First-principles data

| compound | system | method | remark | result |
|---|---|---|---|---|
| vacuum-separated HfO₂ (001) slab containing 6 cation planes and constructed from the tetragonal structure (space group P42/nmc) | ε∥ = -3% (biaxial), both faces clean, (hkl) in the 3.6 × 3.6 × 5.2 Å setting | one-shot HSE06 on r²SCAN+rVV10 orbitals and geometries | not checked against measurements; it may have no barrier to the lower form; only metastable | surface energy (mean of both faces, relative to the equally strained crystal) 1.23 J/m2; energy relative to the bulk monoclinic (P21/c) phase without strain 585.8 meV per cation |
| free-standing 6-cation-layer film of hexagonal P-3m1 La₂O₃ with (01-11) faces | 1 oxygen each replaced by 2 chlorine on each side per 55 Å² cell, 2×1 in-plane supercell, Miller indices from a 3.9×3.9×6.1 Å cell | PBEsol on r²SCAN+rVV10 geometries | not checked against measurements | surface energy (mean of both faces, relative to the crystal and free HCl and H2O at 0 K) -0.14 J/m2; energy relative to the bulk hexagonal (P-3m1) phase and free HCl and H2O at 0 K -38.3 meV per cation; energy change from the bare film (per O replaced by 2 Cl, taking up HCl and giving off H2O, negative if favorable) -2.920 eV; magnitude of the difference between its faces' vacuum levels 0.00 eV |